{"compound": "substitutional nitrogen impurity (N_O) in low-density (5.24 g cm⁻³) amorphous InGaZnO4", "system": "at an O site with original Ga–O bonds of 1.86 and 1.90 Å and Zn–O bonds of 2.03 and 2.27 Å", "method": "DFT-HSE06", "remark": "a learned potential made the glass; not checked against measurements, and a related check on crystals missed; a single hole may be bound too weakly; one site in one model; includes a lasting rearrangement of the glass", "effective Hubbard correlation energy U of the defect [eV]": 0.20}
{"compound": "C on Si's site near the interface of nitrided SiO2 on 4H-SiC(11-20)", "system": "2.3 Å into the 4H-SiC from interface 2, at a site bonded to 3 C + 1 N", "method": "HISS", "remark": "one site in one model; the same calculation in HSE06 missed its lab check", "Hubbard U of the defect level, U_eff, with q = 0 as the middle charge state [eV]": 3.61, "Hubbard U of the defect level, U_eff, with q = -1 as the middle charge state [eV]": 0.26}
{"compound": "near-interfacial H_i defect in the SiO2-on-Si(001) structure (model #3)", "system": "bonded to 2 Si (charge +1) or 1 Si (charge -1), 8.3 Å into Si from interface 1", "method": "TASK", "remark": "one site in one model; the same calculation in HSE06 missed its lab check", "Hubbard U of the defect level, U_eff, with q = 0 as the middle charge state [eV]": -0.09}